First-principles data

formula & case & functional & remark & result \\
\hline
In-Ga-O in the amorphous phase (In:Ga at. ratio 1:1) & O atom (bonded to 4 In at 2.11 to 2.37 Å), defect-free, melt-quenched sample 6 & r2SCAN with semicore states & such values missed their lab check; a learned potential made the glass & C_Q (e²qQ/h) of ¹⁷O -2.02 MHz \\
amorphous InGaZnO4 of low density (4.75 g/cm³) & O atom (bonded to 2 In, 1 Ga and 1 Zn; 3.38 Å from the defect) at an O vacancy (charge +2; the missing O was bonded to 1 In and 3 Zn; nearest metals Zn at 2.0 Å, Zn at 2.5 Å, In at 2.5 Å, Zn at 2.9 Å and Zn at 3.2 Å) & r²SCAN & such values missed their lab check; a learned potential made the glass & C_Q (e²qQ/h) of ¹⁷O 3.42 MHz; η$_{Q}$ 0.24 \\
In-Zn-O in the amorphous phase (In:Zn at. ratio 1:3) & O atom (neighbours Zn at 1.93 Å (which has 4 O), Zn at 2.01 Å (5 O), In at 2.11 Å (6 O), Zn at 2.23 Å (4 O); 3.99 Å from the defect) at interstitial H (charge -1; as H on metal; nearest metals Zn at 1.5 Å, Zn at 1.8 Å, Zn at 2.1 Å, Zn at 2.7 Å and Zn at 3.1 Å) & r²SCAN & such values missed their lab check; a learned potential made the glass; usually not the lowest form at this charge & C_Q (e²qQ/h) of ¹⁷O 2.13 MHz; η$_{Q}$ 0.43 \\
amorphous In-Ga-Zn oxide (In:Ga:Zn = 1:1:2) & O atom (bonded to 1 In, 1 Ga and 2 Zn; 2.50 Å from the defect) at interstitial H (charge -1; as H on metal; nearest metals Ga at 1.7 Å, Zn at 2.2 Å, In at 2.2 Å, Zn at 2.8 Å and In at 3.1 Å) & LAK on r2SCAN geometries & such values missed their lab check; a learned potential made the glass; usually not the lowest form at this charge & C_Q (e²qQ/h) of ¹⁷O 2.04 MHz \\
amorphous In-Ga-Zn-O (In:Ga:Zn = 1:2:1) & O atom (bonded to 2 Ga and 1 Zn; 3.24 Å from the defect) at interstitial H (charge -1; as H on metal; nearest metals Zn at 1.6 Å, Ga at 1.9 Å, Ga at 3.0 Å, Ga at 3.1 Å and Ga at 3.2 Å) & r²SCAN & such values missed their lab check; a learned potential made the glass; usually not the lowest form at this charge & C_Q (e²qQ/h) of ¹⁷O 5.14 MHz; η$_{Q}$ 0.43 \\
In-Ga-O in the amorphous phase (In:Ga at. ratio 1:2) & O atom (bonded to 3 Ga at 1.83 to 2.00 Å), defect-free, melt-quenched sample 3 & r2SCAN with semicore states & such values missed their lab check; a learned potential made the glass & C_Q (e²qQ/h) of ¹⁷O 5.61 MHz \\
amorphous In-Ga-Zn-O (In:Ga:Zn = 3:1:1) & O atom (bonded to 3 In and 1 Ga; 3.71 Å from the defect) at interstitial H (charge +1; as a hydroxyl; nearest metals In at 2.4 Å, Zn at 2.6 Å, In at 2.6 Å, In at 2.9 Å and Ga at 3.0 Å) & HSE06 on r2SCAN geometries & such values missed their lab check; a learned potential made the glass & C_Q (e²qQ/h) of ¹⁷O 0.98 MHz \\
In-Ga-O in the amorphous phase (In:Ga at. ratio 2:1) & O atom (bonded to 3 In; 2.89 Å from the defect) at an O vacancy (charge +2; the missing O was bonded to 2 In and 1 Ga; nearest metals Ga at 2.1 Å, In at 2.3 Å, In at 2.4 Å, In at 3.4 Å and In at 3.6 Å) & HSE06 on r2SCAN geometries & such values missed their lab check; a learned potential made the glass & C_Q (e²qQ/h) of ¹⁷O 5.99 MHz \\
amorphous In-Ga-Zn-O (In:Ga:Zn = 2:1:1) & O atom (bonded to 3 In and 1 Zn at 2.11 to 2.20 Å), defect-free, melt-quenched sample 8 & LAK on r2SCAN geometries & such values missed their lab check; a learned potential made the glass & C_Q (e²qQ/h) of ¹⁷O -0.90 MHz \\
amorphous In-Ga-Zn-O (In:Ga:Zn = 3:2:1) & O atom (bonded to 3 In and 1 Ga; 2.64 Å from the defect) at interstitial H (charge +1; as a hydroxyl; nearest metals Ga at 2.5 Å, In at 2.6 Å, Ga at 2.6 Å, In at 2.7 Å and In at 2.8 Å) & r²SCAN & such values missed their lab check; a learned potential made the glass & C_Q (e²qQ/h) of ¹⁷O 2.59 MHz; η$_{Q}$ 0.59 \\
amorphous In-Ga-Zn-O (In:Ga:Zn = 1:3:6) & O atom (bonded to 2 Ga and 2 Zn; 3.07 Å from the defect) at an O vacancy holding one H (charge -1; as H on metal; the missing O was bonded to 2 Ga and 1 Zn; nearest metals Ga at 1.7 Å, Zn at 1.9 Å, Ga at 2.5 Å, Zn at 3.2 Å and Ga at 3.3 Å) & HSE06 on r2SCAN geometries & such values missed their lab check; a learned potential made the glass; it may ionize in a larger cell; metals trap two of the electrons, and in HSE06 such forms are almost never as stable as charge +1 & C_Q (e²qQ/h) of ¹⁷O 2.75 MHz \\
amorphous In-Ga-Zn-O (In:Ga:Zn = 2:3:1) & O atom (bonded to 2 In and 1 Ga at 1.83 to 2.17 Å), defect-free, melt-quenched sample 7 & r2SCAN with semicore states & such values missed their lab check; a learned potential made the glass & C_Q (e²qQ/h) of ¹⁷O 5.38 MHz \\
Ga-Zn-O in the amorphous phase (Ga:Zn at. ratio 1:1) & O atom (neighbours Ga at 1.83 Å (which has 4 O), Ga at 1.85 Å (3 O), Zn at 1.99 Å (4 O); 3.44 Å from the defect) at an O vacancy holding one H (charge -1; as H on metal; the missing O was bonded to 2 Ga and 1 Zn; nearest metals Ga at 1.4 Å, Ga at 2.0 Å, Zn at 2.0 Å, Ga at 3.3 Å and Ga at 3.5 Å) & HSE06 on r2SCAN geometries & such values missed their lab check; a learned potential made the glass; metals trap two of the electrons; includes a lasting rearrangement of the glass & C_Q (e²qQ/h) of ¹⁷O 4.06 MHz; η$_{Q}$ 0.15 \\
amorphous In-Ga oxide (In:Ga = 1:5) & O atom (bonded to 3 Ga at 1.81 to 1.90 Å), defect-free, quenched sample 5 & LAK on r2SCAN geometries & such values missed their lab check; a learned potential made the glass & C_Q (e²qQ/h) of ¹⁷O 5.44 MHz \\
amorphous In-Ga-Zn-O (In:Ga:Zn = 4:1:1) & O atom (bonded to 1 In, 1 Ga and 2 Zn at 1.90 to 2.16 Å), defect-free, melt-quenched sample 6 & r2SCAN with semicore states & such values missed their lab check; a learned potential made the glass & C_Q (e²qQ/h) of ¹⁷O -3.15 MHz \\
amorphous In-Ga-Zn oxide (In:Ga:Zn = 5:1:3) & O atom (bonded to 4 In; 3.31 Å from the defect) at an O vacancy with one H 3.8 Å away (charge -1; as H on metal; the missing O was bonded to 1 Ga and 2 Zn; the metals nearest to the vacant site are In at 1.6 Å, In at 1.8 Å, Zn at 1.9 Å, Zn at 3.5 Å and In at 3.6 Å) & LAK on r2SCAN geometries & such values missed their lab check; a learned potential made the glass; it may ionize in a larger cell; metals trap two of the electrons, and in HSE06 such forms are almost never as stable as charge +1 & C_Q (e²qQ/h) of ¹⁷O 2.59 MHz \\
In-Zn-O in the amorphous phase (In:Zn at. ratio 1:5) & O atom (bonded to 4 Zn; 2.59 Å from the defect) at an O vacancy holding one H (charge -1; as H on metal; the missing O was bonded to 4 Zn; nearest metals Zn at 1.7 Å, Zn at 1.8 Å, Zn at 1.9 Å, Zn at 2.1 Å and Zn at 3.2 Å) & HSE06 on r2SCAN geometries & such values missed their lab check; a learned potential made the glass; it may ionize in a larger cell; metals trap two of the electrons, and in HSE06 such forms are almost never as stable as charge +1; the sign means little, as η is near 1 & C_Q (e²qQ/h) of ¹⁷O -2.34 MHz \\
amorphous In-Ga-Zn-O (In:Ga:Zn = 1:4:1) & O atom (bonded to 3 Ga; 2.70 Å from the defect) at an O vacancy (charge +2; the missing O was bonded to 3 Ga; nearest metals Ga at 1.6 Å, Ga at 2.3 Å, Ga at 3.0 Å, Ga at 3.2 Å and Ga at 3.3 Å) & LAK on r2SCAN geometries & such values missed their lab check; a learned potential made the glass; includes a lasting rearrangement of the glass & C_Q (e²qQ/h) of ¹⁷O 5.19 MHz \\
Ga-Zn-O in the amorphous phase (Ga:Zn at. ratio 2:1) & O atom (bonded to 2 Ga and 1 Zn at 1.84 to 1.93 Å), defect-free, melt-quenched sample 5 & r2SCAN with semicore states & such values missed their lab check; a learned potential made the glass & C_Q (e²qQ/h) of ¹⁷O 4.39 MHz \\
In-Zn-O in the amorphous phase (In:Zn at. ratio 2:1) & O atom (bonded to 3 In and 1 Zn; 3.31 Å from the defect) at an O vacancy holding one H (charge -1; as H on metal; the missing O was bonded to 4 In; nearest metals In at 1.7 Å, In at 2.4 Å, In at 2.5 Å, In at 2.5 Å and Zn at 2.8 Å) & LAK on r2SCAN geometries & such values missed their lab check; a learned potential made the glass; it may ionize in a larger cell; metals trap two of the electrons, and in HSE06 such forms are almost never as stable as charge +1; includes a lasting rearrangement of the glass; the sign means little, as η is near 1 & C_Q (e²qQ/h) of ¹⁷O 1.67 MHz \\
In$_{2}$O$_{3}$ with an amorphous structure & O atom (bonded to 3 In at 2.04 to 2.09 Å), defect-free, melt-quenched sample 5 & LAK on r2SCAN geometries & such values missed their lab check; a learned potential made the glass & C_Q (e²qQ/h) of ¹⁷O 4.62 MHz \\
amorphous In-Ga-Zn-O (In:Ga:Zn = 5:1:6) & O atom (bonded to 1 In and 3 Zn; 3.16 Å from the defect) at interstitial H (charge -1; as a hydroxyl; nearest metals Zn at 2.6 Å, In at 2.7 Å, Ga at 2.8 Å, Zn at 2.8 Å and In at 2.8 Å) & HSE06 on r2SCAN geometries & such values missed their lab check; a learned potential made the glass; it may ionize in a larger cell; metals trap two of the electrons, and in HSE06 such forms are almost never as stable as charge +1; the sign means little, as η is near 1 & C_Q (e²qQ/h) of ¹⁷O 3.26 MHz \\
In-Zn-O in the amorphous phase (In:Zn at. ratio 1:2) & O atom (bonded to 2 In and 2 Zn; 2.77 Å from the defect) at an O vacancy with two H 4.3 Å away (charge 0; as two H on metals; the missing O was bonded to 4 In; the metals nearest to the vacant site are In at 2.2 Å, In at 2.7 Å, In at 2.7 Å, In at 2.9 Å and Zn at 3.0 Å) & LAK on r2SCAN geometries & such values missed their lab check; a learned potential made the glass; includes a lasting rearrangement of the glass & C_Q (e²qQ/h) of ¹⁷O 2.12 MHz \\
Ga-Zn-O in the amorphous phase (Ga:Zn at. ratio 5:1) & O atom (bonded to 3 Ga; 3.57 Å from the defect) at an O vacancy (charge 0; the missing O was bonded to 1 Ga and 2 Zn; nearest metals Ga at 1.5 Å, Zn at 1.6 Å, Zn at 2.5 Å, Ga at 3.2 Å and Ga at 3.5 Å) & r²SCAN & such values missed their lab check; a learned potential made the glass & C_Q (e²qQ/h) of ¹⁷O 5.56 MHz; η$_{Q}$ 0.50 \\